Simulation summary

When the reactant complex of the gas-phase protolysis Cu(Me-amd) + HI → CuI + HMe-amd (singlet; HMe-amd: N,N'-dimethylacetamidine, Me-amd: N,N'-dimethylacetamidinate) is calculated with PW6B95-D3(BJ)//ωB97X-D3(BJ) (remark: not checked against measurements), the H_rel (298 K, separated reactants as zero) is -94.0 kJ mol⁻¹. We ran PW6B95-D3(BJ)//ωB97X-D3(BJ) on the reactant complex of the gas-phase ligand exchange RuOF4 + SiH3N(CH3)2 → RuO(N(CH3)2)F3 + SiH3F (singlet) (remark: not checked against measurements) and found that its H_rel (298 K, separated reactants as zero) is -97.2 kJ mol⁻¹. We ran PBE0-D3(BJ)//ωB97X-D3(BJ) on the reactant complex of the gas-phase reaction Mo(MeCp)(CO)(NO) + B(OH)(OSiH3)2 → MoH(OB(OSiH3)2)(MeCp)(CO)(NO) (singlet; second reactant: a molecular model of boron's hydroxyl; surface modeled: silica) (remark: not checked against measurements) and found that its H_rel (298 K, separated reactants as zero) is -162.6 kJ mol⁻¹. We ran PW6B95-D3(BJ)//ωB97X-D3(BJ) on the product complex of the gas-phase protolysis Rh(MeCp)(chd) + HCl → Rh(chd)Cl + MeCpH (singlet; MeCpH: 1-methylcyclopentadiene, chd: 1,3-cyclohexadiene) (remark: not checked against measurements) and found that its H_rel (298 K, separated reactants as zero) is -10.4 kJ mol⁻¹. When the post-reactive complex for IrCl₃ + AlH₃ → IrHCl₂ + AlH₂Cl (ligand exchange, gas phase) (triplet spin state) is calculated with r2SCAN-D4//ωB97X-D3(BJ) (remark: not checked against measurements; strong spin-orbit coupling is left out), the H_rel (298 K, separated reactants as zero) is -354.6 kJ mol⁻¹. We ran PBE0-D3(BJ)//ωB97X-D3(BJ) on an intermediate in the gas-phase exchange of ligands between Al(CH₃)₂Cl and Al(C₂H₅)₃ to give Al(C₂H₅)(CH₃)Cl and Al(C₂H₅)₂(CH₃) (singlet, with both the reactant and the product bonds) (remark: not checked against measurements) and found that its H_rel (298 K, separated reactants as zero) is -98.5 kJ mol⁻¹. We ran PW6B95-D3(BJ)//ωB97X-D3(BJ) on the reactant complex of the gas-phase oxidative addition Ru(Me-amd)2(CO) + NH3 → RuH(Me-amd)2(NH2)(CO) (singlet; Me-amd: N,N'-dimethylacetamidinate) (remark: not checked against measurements) and found that its H_rel (298 K, separated reactants as zero) is -94.4 kJ mol⁻¹. We ran PW6B95-D3(BJ)//ωB97X-D3(BJ) on an intermediate in the gas-phase exchange of ligands between Nb(CH₃O)₅ and Al(CH₃)₃ to give Nb(CH₃O)₄(CH₃) and Al(CH₃O)(CH₃)₂ (singlet, with both the reactant and the product bonds) (remark: not checked against measurements) and found that its H_rel (298 K, separated reactants as zero) is -122.8 kJ mol⁻¹. When the reactant complex of the gas-phase abstraction Ru(cymene)(tmm) + OH → Ru(cyclo[C(C(CH3)2)CHCHC(CH3)CHCH])(tmm) + H2O (doublet; cymene: p-cymene, tmm: trimethylenemethane) is calculated with PW6B95-D3(BJ)//ωB97X-D3(BJ) (remark: not checked against measurements), the H_rel (298 K, separated reactants as zero) is -137.8 kJ mol⁻¹. We ran PBE0-D3(BJ)//ωB97X-D3(BJ) on the reactant complex of the gas-phase reaction Hf(N(CH3)2)3Cp + HOSiH2OSiH2OH → Hf(OSiH2OSiH2OH)(N(CH3)2)3 + CpH (singlet; path: proton relay through the neighboring OH; second reactant: a molecular model of a pair of neighbouring silanols; surface modeled: silica) (remark: not checked against measurements) and found that its H_rel (298 K, separated reactants as zero) is -77.1 kJ mol⁻¹. We ran PW6B95-D3(BJ)//ωB97X-D3(BJ) on the HfI₄···Si(OH)(OSiH₃)₃ reactant complex leading to Hf(OSi(OSiH₃)₃)I3 and HI in the gas phase (singlet; second reactant: a molecular model of a lone silanol; surface modeled: silica) (remark: not checked against measurements) and found that its H_rel (298 K, separated reactants as zero) is -97.4 kJ mol⁻¹. We ran ωB97M-V//ωB97X-D3(BJ) on the exit-channel complex of the gas-phase GaF₃ + H → GaF₂ + HF abstraction (calculated as a doublet) (remark: not checked against measurements) and found that its H_rel (298 K, separated reactants as zero) is -94.6 kJ mol⁻¹.